α-Al2O3 [R-3c], Ca on Al's site next to Ca on Al's site, charge -1, spin 1/2, about C1 symmetry, nucleus: Ca with 6 O at 2.08 to 2.34 Å, part of the defect, 2.12 Å from the atom with the most spin
functional: HSE06
remark: the isotropic part lacks core polarization
isotropic ⁴³Ca hyperfine coupling a: -13.0 MHz
axial ⁴³Ca hyperfine coupling b (A∥ = a + 2b): -4.17 MHz

beta-Ga2O3, (V_O–Ca_Ga) defect complex, charge +3, spin 1, on the Ga site with 4 O at a mean 1.84 Å and the O site with 3 Ga at a mean 1.91 Å, about C1 symmetry, nucleus: Ca with 5 O at 2.09 to 2.50 Å, part of the defect, 2.37 Å from the atom with the most spin
functional: r2SCAN on HSE06 geometries
remark: the isotropic part lacks core polarization
isotropic ⁴³Ca hyperfine coupling a: 3.04 MHz
axial ⁴³Ca hyperfine coupling b (A∥ = a + 2b): 0.07 MHz